Compound, Space group, Case, Theory, Remark, Result
hafnium lead carbide MAX phase, -, -, r²SCAN, -, enthalpy of formation -0.8 eV/atom
ordered Si0.5Ge0.5, "R-3m, rhombohedral", +1% biaxial strain parallel to (11-20), Tersoff (force field), -, strain energy per atom 2.438 meV per atom; direction-averaged in-plane stress σip (positive for tension) 1.809 GPa
B1 Ru2, "Pnnm, orthorhombic", -, OFR2, -, volume per atom 12 Å³ per atom
sodium hexafluorohafnate, "P-62m, hexagonal", -, GGA-PBEsol, doubtful: two programs disagree under PBEsol, reciprocal of the direction-averaged inverse hole effective mass 5.646 m_0
Cu3 Ir1 Mg2, "R-3m, rhombohedral", -, GGA-PBEsol, -, room-temperature resistivity 13 μΩ·cm
TiCu4Al3, P4/mmm, -, GGA-PBEsol, without LO-TO splitting, highest optical phonon frequency at Γ 337 cm^-1
Ba1 Sr2 Zn1, "I4/mmm, tetragonal", -, PET-OMat-S (machine-learned potential), -, lowest Γ-point phonon frequency excluding acoustic modes (imaginary reported as negative) 45.31 cm^-1
Ca6 S5 Se1, "C2/m, monoclinic", -2% strain applied along the [100] axis, HISS, -, computed minimum direct energy gap 4.372 eV